Calculated properties

When half-Heusler NiYSb is calculated with BEEF-vdW, the formation energy is -0.88 eV per atom.